First-principles data

Q: What does GGA-PBEsol give for the (001) surface of IrO2 (P42/mnm) (6.3 Å film)?
A: The specific surface energy is 2.59 J/m².

Task: estimate the PET-OMat-S (machine-learned potential) result for a (001) slab of β-Ag₂Te (11.6-Å-thick slab).
Answer: specific surface energy 0.29 J/m²

Q: What does PW91 give for a (112̄0) slab of SnSi₄C₃Ge₂ (P3m1) (6.9-Å-thick slab) (remark: doubtful: it includes the strain energy of another functional's geometry)?
A: The specific surface energy is 0.55 J/m².

Q: What does GGA-PBEsol give for the (11-20) surface of ZrNbCN (P3m1) (7.8 Å film)?
A: The specific surface energy is 3.27 J/m².

Task: estimate the GGA-PBEsol result for a (112̄0) slab of ζ-Nb₄C₃ (7.8-Å-thick slab).
Answer: specific surface energy 3.49 J/m²

Task: estimate the r²SCAN result for a (100) slab of Li₂Sn₅ (P4/mbm) (10.2-Å-thick slab) (remark: doubtful: it includes the strain energy of another functional's geometry).
Answer: specific surface energy 0.49 J/m²

Task: estimate the GGA-PBE result for a (001) slab of ZrVSi (P4/nmm) (14.5-Å-thick slab).
Answer: specific surface energy 2.00 J/m²

Task: estimate the LDA result for a (110) slab of cubic LaOF (F4̄3m) (4.1-Å-thick slab) (remark: doubtful: it includes the strain energy of another functional's geometry).
Answer: specific surface energy 0.83 J/m²

Q: What does GGA-PBE give for a (100) slab of YB₄ (P4/mbm) (7.1-Å-thick slab)?
A: The specific surface energy is 2.41 J/m².

Task: estimate the AM05 result for the (010) surface of PbSi2Ge3 (Imm2) (18.4 Å film) (remark: doubtful: it includes the strain energy of another functional's geometry).
Answer: specific surface energy 0.98 J/m²

Q: What does MACE-MPA-0 (machine-learned potential) give for the (100) surface of CdZn4Se5 (I-4m2) (6.2 Å film)?
A: The specific surface energy is 0.32 J/m².

Task: estimate the GGA-PBEsol result for a (010) slab of ZrTi₂N₃ (Immm) (4.4-Å-thick slab).
Answer: specific surface energy 1.52 J/m²

Task: estimate the r²SCAN result for a (0001) slab of HfC (P6₃/mmc) (7.0-Å-thick slab).
Answer: specific surface energy 1.75 J/m²
In experiments on HfC (phase not stated), the mean surface energy is 1.825 J/m² (1773 K, multiphase equilibrium).

Task: estimate the GGA-PBE result for a (110) slab of Ti₂CoAl₃ (P4mm) (6.1-Å-thick slab) (remark: doubtful: it includes the strain energy of another functional's geometry).
Answer: specific surface energy 1.70 J/m²

Q: What does GGA-PBEsol give for a (112̄0) slab of ordered Cs₀.₅K₀.₅Br (P3̄m1) (4.7-Å-thick slab)?
A: The specific surface energy is 0.16 J/m².

Q: What does GGA-PBE give for a (100) slab of Si₅C (Imm2) (5.3-Å-thick slab) (remark: doubtful: it includes the strain energy of another functional's geometry)?
A: The specific surface energy is 1.39 J/m².

Q: What does GGA-PBEsol give for a (001) slab of beta-Li₂SO₄ (7.9-Å-thick slab)?
A: The specific surface energy is 0.26 J/m².

Q: What does PBEsol+D3 give for the (11-20) surface of Cd2Zn2S3Te (P3m1) (6.1 Å film) (remark: doubtful: it includes the strain energy of another functional's geometry)?
A: The specific surface energy is 0.52 J/m².

Q: What does SevenNet-0 (machine-learned potential) give for a (101̄0) slab of GeTe (P6₃/mmc) (18.4-Å-thick slab)?
A: The specific surface energy is 0.21 J/m².

Q: What does GGA-PBEsol give for the (10-10) surface of ZrVN2 (R-3m) (4.5 Å film)?
A: The specific surface energy is 2.51 J/m².

Task: estimate the GGA-PBEsol result for a (100) slab of YNi₂Si₂ (I4/mmm) (7.9-Å-thick slab).
Answer: specific surface energy 2.02 J/m²

Task: estimate the PET-OMAD-S (machine-learned potential) result for a (010) slab of B33 HfNi (19.4-Å-thick slab).
Answer: specific surface energy 1.62 J/m²

Q: What does GGA-PBE give for the (110) surface of TiNiSi (F-43m) (9.9 Å film)?
A: The specific surface energy is 2.34 J/m².

Task: estimate the WC result for the (111) surface of Au3Cu (Pm-3m) (11.5 Å film) (remark: doubtful: it includes the strain energy of another functional's geometry).
Answer: specific surface energy 1.11 J/m²

Task: estimate the GGA-PBE result for a (112̄0) slab of Ag₃Ge (P6̄m2) (4.3-Å-thick slab) (remark: doubtful: it includes the strain energy of another functional's geometry).
Answer: specific surface energy 0.81 J/m²

Task: estimate the r²SCAN result for a (100) slab of LaNiBN (P4/nmm) (7.4-Å-thick slab) (remark: doubtful: it includes the strain energy of another functional's geometry).
Answer: specific surface energy 1.64 J/m²

Task: estimate the GGA-PBEsol result for the (001) surface of YCrO3 (Pnma) (7.8 Å film) (remark: not the ground state).
Answer: specific surface energy 1.67 J/m²

Task: estimate the optB88-vdW result for the (001) surface of epsilon-FeSi (P213) (4.4 Å film) (remark: doubtful: it includes the strain energy of another functional's geometry).
Answer: specific surface energy 2.46 J/m²

Q: What does PET-MAD-S 1.6+D3(BJ) (machine-learned potential) give for a (110) slab of cubic InP (F4̄3m) (6.2-Å-thick slab)?
A: The specific surface energy is 0.91 J/m².
Experiment gives it a surface energy of 0.86 J/m² ((110) face, fracture surface energy).

Q: What does PET-OMAD-S (machine-learned potential) give for a (001) slab of PtPdZn₂ (Cmcm) (8.1-Å-thick slab)?
A: The specific surface energy is 1.55 J/m².

Task: estimate the RPBE result for the (110) surface of RuCoSi2 (P4/mmm) (4.1 Å film) (remark: doubtful: it includes the strain energy of another functional's geometry).
Answer: specific surface energy 1.26 J/m²

Task: estimate the MACE-MPA-0 (machine-learned potential) result for a (001) slab of Pd₂Ni₃ (Immm) (13.5-Å-thick slab).
Answer: specific surface energy 1.61 J/m²